Relaxed structures from a DFT study of an ordered monolayer of the phosphonic acid C8H19O3P (R-PO(OH)2 → RPO3* + H2, R = octyl) on bare Ni(111)

They can include metastable forms, forms that only their symmetry keeps from distorting, and reference structures, such as a clean host or a free molecule. Many lattices were held, and may come from another functional. Learned potentials proposed many of the starting structures, and made any amorphous part.

A slab (8 C, 17 H, 16 Ni, 3 O and 1 P atoms, net moment 10.9 μB), relaxed in rev-vdW-DF2 with the first 8 atoms held:
45
Lattice="-2.4503 4.244 0 -4.9006 0 0 0 0 36" pbc="T T F"
Ni -4.901 1.415 1
Ni -2.45 1.415 1
Ni -6.126 3.537 1
Ni -3.675 3.537 1
Ni -3.675 0.707 3.001
Ni -1.225 0.707 3.001
Ni -4.901 2.829 3.001
Ni -2.45 2.829 3.001
Ni -6.101 2.12 5.019
Ni -3.674 2.131 5.008
Ni -4.925 4.242 5.025
Ni -2.454 4.241 5.038
Ni -2.401 1.41 6.945
Ni -3.721 3.59 7.021
Ni -4.827 1.386 7.073
Ni -6.126 3.507 7.108
O -1.888 2.353 8.614
O -4.147 1.163 8.897
O -4.002 3.718 8.994
P -3.306 2.39 9.338
H -6.018 3.36 11.001
H -2.482 1.191 11.148
C -2.939 2.195 11.086
H -3.895 2.156 11.637
C -1.993 3.249 11.667
H -2.495 4.234 11.677
H -5.959 1.863 13.034
C -6.45 2.855 13.079
H -4.612 4.001 13.115
H -2.443 2.715 13.718
H -3.547 0.591 13.826
C -5.505 3.846 13.752
H -4.567 2.403 15.063
C -5.065 3.389 15.144
H -0.781 0.292 15.226
C -1.681 0.124 15.85
H -5.961 3.22 15.772
H -2.178 1.111 15.929
H -3.196 2.924 17.158
C -3.704 3.903 17.243
H -4.322 0.832 17.369
H -4.605 3.723 17.857
C -5.239 0.652 17.953
H -5.741 1.625 18.085
H -4.939 0.291 18.949

A slab (8 C, 17 H, 16 Ni, 3 O and 1 P atoms, net moment 10.9 μB), relaxed in rev-vdW-DF2 with the first 8 atoms held:
45
Lattice="-2.4503 4.244 0 -4.9006 0 0 0 0 36" pbc="T T F"
Ni -4.901 1.415 1
Ni -2.45 1.415 1
Ni -6.126 3.537 1
Ni -3.675 3.537 1
Ni -3.675 0.707 3.001
Ni -1.225 0.707 3.001
Ni -4.901 2.829 3.001
Ni -2.45 2.829 3.001
Ni -2.463 0.019 5.037
Ni -3.67 2.13 5.038
Ni -1.219 2.109 5.003
Ni -2.472 4.239 5.001
Ni -6.151 3.518 6.935
Ni -4.829 1.347 7.007
Ni -2.412 1.423 7.114
Ni -3.726 3.562 7.076
O -1.784 2.613 8.618
O -4.421 3.795 8.895
O -4.568 1.236 8.969
P -5.26 2.564 9.327
H -2.539 1.587 11.003
C -5.604 2.727 11.082
H -6.051 3.733 11.175
H -1.157 0.676 11.616
H -4.64 2.746 11.621
C -1.647 1.666 11.652
H -3.887 0.866 13.126
C -2.053 2.017 13.085
H -2.544 3.01 13.085
C -2.981 1.004 13.748
H -6.045 2.136 13.707
H -2.485 0.014 13.783
H -3.898 2.404 15.118
H -0.32 0.26 15.235
C -3.395 1.417 15.161
H -2.489 1.57 15.777
C -4.315 0.415 15.853
H -6.263 3.673 15.9
H -5.232 1.826 17.21
C -4.731 0.841 17.262
H -4.117 3.916 17.347
H -3.828 0.993 17.88
C -3.202 4.075 17.94
H -2.705 3.097 18.045
H -1.056 0.161 18.946

A slab (8 C, 17 H, 16 Ni, 3 O and 1 P atoms, net moment 10.9 μB), relaxed in rev-vdW-DF2 with the first 8 atoms held:
45
Lattice="-2.4503 4.244 0 -4.9006 0 0 0 0 36" pbc="T T F"
Ni -4.901 1.415 1
Ni -2.45 1.415 1
Ni -6.126 3.537 1
Ni -3.675 3.537 1
Ni -3.675 0.707 3.001
Ni -1.225 0.707 3.001
Ni -4.901 2.829 3.001
Ni -2.45 2.829 3.001
Ni -0.006 0.004 5.031
Ni -3.665 2.144 5.029
Ni -1.221 2.112 4.998
Ni -4.911 4.22 5.022
Ni -2.479 1.364 6.946
Ni -4.84 1.427 7.011
Ni -6.181 3.492 7.027
Ni -3.701 3.549 7.147
O -1.96 0.473 8.662
O -1.882 3.03 8.822
O -4.622 1.654 8.972
P -1.22 1.71 9.319
C -1.523 1.641 11.089
H -2.62 1.545 11.181
H -6.253 3.785 11.245
H -1.073 0.717 11.493
C -5.928 2.896 11.815
H -4.822 2.917 11.808
H -2.658 2.917 13.23
C -6.452 2.979 13.249
H -3.909 0.89 13.38
H -1.211 2.097 13.827
C -3.589 0.012 13.975
H -2.484 0.068 14.027
H -0.378 0.062 15.324
C -4.174 0.116 15.384
H -4.072 2.273 15.527
H -6.313 3.478 15.977
C -3.773 1.389 16.125
H -2.668 1.437 16.198
H -5.482 1.462 17.444
C -4.379 1.494 17.524
H -4.241 3.662 17.716
H -4.094 0.602 18.112
C -3.956 2.755 18.273
H -2.863 2.782 18.411
H -4.421 2.813 19.27

A slab (8 C, 17 H, 20 Ni, 3 O and 1 P atoms, net moment 13.4 μB), relaxed in rev-vdW-DF2 with the first 10 atoms held:
49
Lattice="-6.1257 2.122 0 0 -4.244 0 0 0 36" pbc="T T F"
Ni -2.45 -2.829 1
Ni 0 -2.829 1
Ni -3.675 -0.707 1
Ni -1.225 -0.707 1
Ni -4.901 1.415 1
Ni -1.225 -3.537 3.001
Ni -4.901 -1.415 3.001
Ni -2.45 -1.415 3.001
Ni 0 -1.415 3.001
Ni -3.675 0.707 3.001
Ni -3.669 -2.129 5.022
Ni -1.231 -2.119 5.04
Ni -4.903 -0.005 5
Ni -2.445 0.011 5.036
Ni -0.009 0.002 5.016
Ni -6.077 -0.725 7.011
Ni -3.677 -0.712 6.987
Ni -1.232 -0.684 7.032
Ni -4.899 1.403 6.984
Ni -2.502 -2.838 7.113
O -5.919 -0.662 8.89
O -1.13 -0.687 8.915
O -2.478 -2.777 9.036
P -1.114 -2.14 9.436
H -5.481 1.555 10.989
C -0.905 -2.075 11.223
H -4.868 -0.082 11.179
H -1.04 -3.09 11.636
H -1.715 -1.441 11.627
C -5.639 0.616 11.553
H -3.88 -1.895 12.774
H -3.279 0.7 12.979
C -5.433 0.87 13.045
C -4.039 -2.828 13.351
H -0.073 -0.541 13.414
H -5.595 -0.069 13.611
H -2.235 -1.09 14.572
H -1.648 -2.745 14.774
C -3.802 -2.559 14.835
C -2.406 -2.025 15.143
H -4.558 -1.838 15.203
H -3.971 0.752 15.408
H -0.571 -0.297 16.381
C -2.17 -1.758 16.63
H -6.125 0.159 16.606
C -0.765 -1.237 16.925
H -2.923 -1.032 16.991
H -2.35 -2.69 17.198
H -0.616 -1.041 17.998

A slab (8 C, 17 H, 20 Ni, 3 O and 1 P atoms, net moment 13.2 μB), relaxed in rev-vdW-DF2 with the first 10 atoms held:
49
Lattice="-6.1257 2.122 0 0 -4.244 0 0 0 36" pbc="T T F"
Ni -2.45 -2.829 1
Ni 0 -2.829 1
Ni -3.675 -0.707 1
Ni -1.225 -0.707 1
Ni -4.901 1.415 1
Ni -1.225 -3.537 3.001
Ni -4.901 -1.415 3.001
Ni -2.45 -1.415 3.001
Ni 0 -1.415 3.001
Ni -3.675 0.707 3.001
Ni -6.114 -2.094 5.024
Ni -3.672 -2.142 5.049
Ni -1.225 -2.123 5.032
Ni -4.928 -0.002 5.043
Ni -2.464 0.003 4.974
Ni -1.276 -0.699 6.908
Ni -3.661 -0.724 6.965
Ni -4.849 1.433 7.048
Ni -2.464 -2.827 7.079
Ni -6.086 -0.662 7.238
O -1.152 -3.796 8.49
O -5.578 0.707 8.671
P -0.504 -0.583 9.583
H -4.978 -1.066 10.079
O -1.546 -1.424 10.22
C -5.575 -1.762 10.691
H -3.998 1.006 10.838
H -0.124 -3.278 11.32
C -4.644 1.588 11.52
H -3.228 -1.071 11.827
H -5.233 0.862 12.11
H -2.178 -3.287 12.44
C -3.754 -1.821 12.439
C -2.716 -2.662 13.177
H -4.379 -1.269 13.166
H -1.151 -1.186 13.235
H -3.221 0.878 13.864
C -1.708 -1.819 13.953
H -0.222 -3.38 14.124
H -2.243 -1.118 14.62
H -5.264 0.931 14.747
C -0.727 -2.646 14.78
H -1.289 -3.246 15.522
C -5.805 0.324 15.497
H -4.265 -1.214 15.685
H -0.19 -1.072 16.155
C -4.801 -0.486 16.315
H -4.048 0.167 16.786
H -5.303 -1.052 17.117

A slab (8 C, 17 H, 20 Ni, 3 O and 1 P atoms, net moment 13.4 μB), relaxed in rev-vdW-DF2 with the first 10 atoms held:
49
Lattice="-6.1257 2.122 0 0 -4.244 0 0 0 36" pbc="T T F"
Ni -2.45 -2.829 1
Ni 0 -2.829 1
Ni -3.675 -0.707 1
Ni -1.225 -0.707 1
Ni -4.901 1.415 1
Ni -1.225 -3.537 3.001
Ni -4.901 -1.415 3.001
Ni -2.45 -1.415 3.001
Ni 0 -1.415 3.001
Ni -3.675 0.707 3.001
Ni -6.122 -2.12 5.022
Ni -3.686 -2.116 5.034
Ni -1.226 -2.125 5.004
Ni -4.901 -0.002 5.047
Ni -2.461 -0.005 5.017
Ni -2.45 -2.827 6.987
Ni -0.048 -2.829 7.042
Ni -1.232 -0.707 6.986
Ni -4.902 1.394 7.039
Ni -3.631 -0.706 7.1
O -0.17 -2.871 8.936
O -4.958 1.398 8.925
O -3.61 -0.754 9.02
P -4.965 -1.393 9.451
H -0.507 -0.872 11.074
C -5.098 -1.469 11.247
H -1.133 -3.494 11.329
H -4.257 -2.092 11.605
C -0.333 0.058 11.647
H -4.955 -0.455 11.661
H -2.001 -1.723 12.893
C -0.457 -0.232 13.142
H -2.615 -0.095 13.199
C -1.826 -0.813 13.5
H -5.789 1.182 13.454
H -0.282 -3.549 13.724
H -3.537 -2.634 14.721
C -1.983 -1.15 14.982
H -4.141 -1.003 15.032
H -1.198 -1.873 15.278
C -3.355 -1.726 15.329
H -1.801 -0.242 15.588
H -5.106 0.699 16.559
C -3.517 -2.071 16.81
H -5.689 -1.901 16.89
H -2.739 -2.802 17.099
C -4.9 1.614 17.139
H -3.326 -1.167 17.417
H -4.999 1.366 18.207

A slab (8 C, 17 H, 24 Ni, 3 O and 1 P atoms, net moment 15.9 μB), relaxed in rev-vdW-DF2 with the first 12 atoms held:
53
Lattice="-1.2251 6.366 0 -4.9006 0 0 0 0 36" pbc="T T F"
Ni -4.901 1.415 1
Ni -2.45 1.415 1
Ni -3.675 3.537 1
Ni -1.225 3.537 1
Ni -4.901 5.659 1
Ni -2.45 5.659 1
Ni -3.675 0.707 3.001
Ni -1.225 0.707 3.001
Ni -4.901 2.829 3.001
Ni -2.45 2.829 3.001
Ni -3.675 4.951 3.001
Ni -1.225 4.951 3.001
Ni -0.019 0.003 5.018
Ni -3.682 2.101 5.034
Ni -4.901 4.227 4.981
Ni -2.442 4.231 5.016
Ni -3.688 6.362 4.991
Ni -1.206 2.12 5.095
Ni -4.9 5.627 6.93
Ni -2.437 1.413 7.005
Ni -3.649 3.485 6.97
Ni -2.535 5.654 6.99
Ni -1.2 3.512 7.103
Ni -4.865 1.385 7.225
O -5.42 4.675 8.575
O -2.835 5.644 8.931
O -4.485 0.84 9.106
P -1.362 5.784 9.375
H -1.513 3.202 10.391
H -2.942 3.951 11.104
C -1.193 5.239 11.081
C -1.848 3.85 11.222
H -5.011 5.196 11.294
H -2.013 1.191 11.768
H -1.64 5.979 11.765
C -1.521 3.151 12.539
H -5.327 2.997 12.604
C -2.23 1.8 12.667
H -3.327 1.959 12.653
H -3.573 5.416 13.222
H -1.791 3.795 13.397
H -0.744 0.866 13.93
C -1.839 1.035 13.932
C -3.78 6.06 14.099
H -4.876 6.225 14.097
H -3.894 3.314 14.682
H -2.042 1.666 14.819
H -2.287 5.169 15.376
C -3.382 5.32 15.376
C -4.087 3.974 15.543
H -5.18 4.104 15.616
H -3.597 5.964 16.249
H -3.753 3.449 16.452

A slab (8 C, 17 H, 24 Ni, 3 O and 1 P atoms, net moment 15.9 μB), relaxed in rev-vdW-DF2 with the first 12 atoms held:
53
Lattice="-1.2251 6.366 0 -4.9006 0 0 0 0 36" pbc="T T F"
Ni -4.901 1.415 1
Ni -2.45 1.415 1
Ni -3.675 3.537 1
Ni -1.225 3.537 1
Ni -4.901 5.659 1
Ni -2.45 5.659 1
Ni -3.675 0.707 3.001
Ni -1.225 0.707 3.001
Ni -4.901 2.829 3.001
Ni -2.45 2.829 3.001
Ni -3.675 4.951 3.001
Ni -1.225 4.951 3.001
Ni -3.675 2.112 4.993
Ni -1.229 2.132 5.016
Ni -4.902 4.244 5.024
Ni -3.668 6.349 5.018
Ni -1.252 6.35 5.014
Ni -2.44 4.224 5.074
Ni -4.928 1.401 6.963
Ni -2.433 1.421 6.976
Ni -3.67 3.482 7.014
Ni -4.931 5.745 6.982
Ni -1.195 3.535 7.144
Ni -2.466 5.639 7.135
O -4.731 3.555 8.711
O -4.985 6.123 8.907
O -2.668 5.065 9.002
P -4.166 4.897 9.372
C -4.29 4.674 11.15
H -4.746 0.606 11.21
H -3.475 3.975 11.405
H -5.241 4.153 11.352
H -2.274 0.317 11.453
C -4.192 5.982 11.951
C -4.319 0.289 12.18
H -1.164 2.437 12.577
H -1.342 5.908 12.602
H -3.547 2.24 12.696
H -3.741 5.757 12.935
C -4.211 1.475 13.137
C -0.65 2.106 13.501
H -1.305 1.336 13.95
H -2.384 4.217 13.902
H -4.768 4.056 14.029
H -3.706 1.145 14.066
C -5.426 3.284 14.468
C -1.866 3.917 14.832
H -2.513 3.155 15.302
H -6.01 5.909 15.299
H -4.92 2.946 15.393
C -1.734 5.124 15.758
H -2.716 5.569 15.989
H -1.262 4.841 16.713

A slab (8 C, 17 H, 24 Ni, 3 O and 1 P atoms, net moment 15.9 μB), relaxed in rev-vdW-DF2 with the first 12 atoms held:
53
Lattice="-1.2251 6.366 0 -4.9006 0 0 0 0 36" pbc="T T F"
Ni -4.901 1.415 1
Ni -2.45 1.415 1
Ni -3.675 3.537 1
Ni -1.225 3.537 1
Ni -4.901 5.659 1
Ni -2.45 5.659 1
Ni -3.675 0.707 3.001
Ni -1.225 0.707 3.001
Ni -4.901 2.829 3.001
Ni -2.45 2.829 3.001
Ni -3.675 4.951 3.001
Ni -1.225 4.951 3.001
Ni -3.697 2.126 4.994
Ni -1.222 2.123 4.983
Ni -2.451 4.239 5.01
Ni -6.109 6.359 5.046
Ni -3.673 6.363 5.013
Ni -4.886 4.263 5.095
Ni -2.471 1.414 6.913
Ni -4.996 1.396 7.033
Ni -1.214 3.559 6.998
Ni -2.451 5.63 6.98
Ni -3.685 3.51 7.095
Ni -4.87 5.648 7.209
O -2.879 2.412 8.569
O -0.288 1.474 9.016
O -4.415 6.229 9.04
P -3.702 1.29 9.379
H -3.113 3.78 10.614
C -3.35 1.68 11.1
H -2.289 1.405 11.242
C -3.566 3.169 11.415
H -4.646 3.404 11.404
H -3.952 1.02 11.749
H -2.553 5.609 12.159
H -1.879 3.258 12.756
C -2.941 3.571 12.751
C -3.013 5.075 13.014
H -4.072 5.399 13.038
H -3.424 3.019 13.581
H -0.665 1.166 13.737
H -1.264 5.145 14.281
C -2.318 5.486 14.312
C -1.125 0.623 14.587
H -2.177 0.968 14.627
H -2.782 4.951 15.164
H -4.962 3.11 15.376
H -4.253 0.706 15.82
C -0.413 1.014 15.883
C -0.501 2.508 16.19
H -1.551 2.828 16.301
H -0.847 0.437 16.72
H -4.873 2.765 17.12
